{"formula": "Cu₂GaAlO₂Se₂", "sg": "C2", "xc": "hybrid DFT (HSE06)", "remark": "doubtful", "computed direct band gap [eV]": 1.317}
{"formula": "Zr₂Sn₃S₂Se₈", "sg": "P3m1", "xc": "HSE06+D3", "computed direct band gap [eV]": 1.567}
{"formula": "Yb4Bi2O", "sg": "I4/mmm", "xc": "PBE0", "remark": "4f levels left out", "computed direct band gap [eV]": 2.065, "median optical transition energy E_med [eV]": 4.871}
{"formula": "PbAl₂O₄", "sg": "P2₁/m", "case": "fixed CaAl₂O₄ cell", "xc": "EV93", "computed direct band gap [eV]": 3.578}
{"formula": "arsenopyrite-type IrN₂", "case": "under biaxial strain of -2.25% in the (100) plane", "xc": "hybrid DFT (HSE06)", "computed direct band gap [eV]": 1.826, "average in-plane stress (tensile positive) [GPa]": -25.31}
{"formula": "C₅H₅Cl₃Zr", "sg": "P2₁/m", "case": "under an applied pressure of 1.5 GPa", "xc": "HSE06+D3", "computed direct band gap [eV]": 4.611, "directionally averaged hole effective mass (harmonic mean) [m0]": 2.672}
{"formula": "Cs3RbSe2", "sg": "P-4m2", "case": "on the lattice of Cs3RbS2", "xc": "DFT (r2SCAN)", "computed direct band gap [eV]": 2.328}
{"formula": "Cs₂K₃AuO₂Te", "sg": "P4̄m2", "case": "fixed K₃Rb₂AuO₂Te cell", "xc": "HISS", "computed direct band gap [eV]": 2.944}
{"formula": "HgPbZn₈Se₆Te₄", "sg": "C2", "xc": "DFT (LDA)", "computed direct band gap [eV]": 0.775}
{"formula": "ZnCdHg₄S₂Se₄", "sg": "Cm", "xc": "TASK", "computed direct band gap [eV]": 0.825}
{"formula": "Ga₂Al₂AsSb₃", "sg": "C2", "xc": "TM", "remark": "doubtful: the cell isn't fully relaxed", "computed direct band gap [eV]": 0.886}
{"formula": "ZnPbHg₆S₈", "sg": "Pm", "xc": "DFT-PBEsol", "computed direct band gap [eV]": 0.577}